Simulation summary

1. Al(111) (clean surface), ordered monolayer of the phosphonic acid C12H11O3P (R-PO(OH)2 → RPO3H* + ½ H2, R = biphenyl-4-yl), 4.15 molecules per square nanometre, with 2 in the computational cell: r2SCAN+rVV10 on rev-vdW-DF2 geometries (remark: not checked against measurements) work function of the bare surface 4.17 eV
2. Ir(111) (clean surface), ordered monolayer of the carboxylic acid C13H23F3O2 (R-COOH → RCOO* + ½ H2, R = 12,12,12-trifluorododecyl), 3.93 molecules per square nanometre, with 1 in the computational cell: rev-vdW-DF2 (remark: not checked against measurements) work function of the bare surface 5.78 eV